Simulation summary

With DFT-r2SCAN, we obtain for TbOsB2 (space group Pnma) a n(Tb 5d) per atom summed over filled states of 2.2, a terbium 5d band centre (filled states only, Fermi level at zero) of -3.09 eV, a n(Os 5d) per atom summed over filled states of 6.8, an osmium 5d band centre (filled states only, Fermi level at zero) of -3.13 eV, a n(B 2p) per atom summed over filled states of 2.5 and a boron 2p band centre (filled states only, Fermi level at zero) of -4.26 eV.

Calculations on Ru1 Sc3 (space group Immm) with DFT-r2SCAN yield a n(Sc 3d) per atom summed over filled states of 1.8, a scandium 3d band centre (filled states only, Fermi level at zero) of -1.33 eV, a n(Ru 4d) per atom summed over filled states of 7.6 and a ruthenium 4d band centre (filled states only, Fermi level at zero) of -2.06 eV.

Calculations on CaPdCuGa (space group R3m) with DFT-r2SCAN yield a n(Ga 4p) per atom summed over filled states of 2.8 and a gallium 4p band centre (filled states only, Fermi level at zero) of -2.72 eV.

Calculations on K4 Mg1 Np3 O12 (space group Im-3m) with r2SCAN+U yield a n(O 2p) per atom summed over filled states of 4.7 and an O 2p-band center vs. VBM (occupied states) of -1.82 eV.

With DFT-r2SCAN, we obtain for As3 Ir4 La2 P1 (space group P-4m2) a n(La 5d) per atom summed over filled states of 2.3, a lanthanum 5d band centre (filled states only, Fermi level at zero) of -3.06 eV, a n(La 4f) per atom summed over filled states of 0.2, a lanthanum 4f band centre (filled states only, Fermi level at zero) of -2.04 eV, a n(Ir 5d) per atom summed over filled states of 7.9 and an iridium 5d band centre (filled states only, Fermi level at zero) of -3.33 eV.

With r2SCAN+rVV10, we obtain for Pb2Br3F (space group C2/m) a n(F 2p) per atom summed over filled states of 5.6 and a F 2p-band center vs. VBM (occupied states) of -3.50 eV.

With DFT-r2SCAN, we obtain for N1 Nb1 Ti4 (space group C2/c) a n(Ti 3d) per atom summed over filled states of 2.8, a titanium 3d band centre (filled states only, Fermi level at zero) of -1.40 eV, a n(Nb 4d) per atom summed over filled states of 4.4, a niobium 4d band centre (filled states only, Fermi level at zero) of -1.39 eV, a n(N 2p) per atom summed over filled states of 4.1 and a nitrogen 2p band centre (filled states only, Fermi level at zero) of -5.25 eV.

With r2SCAN+U, we obtain for Cr2 Mg3 O8 (space group C222_1) a n(Cr 3d) per atom summed over filled states of 3.9, a Cr 3d-band center vs. VBM (occupied states) of -4.80 eV, a n(O 2p) per atom summed over filled states of 5.0 and an O 2p-band center vs. VBM (occupied states) of -4.01 eV.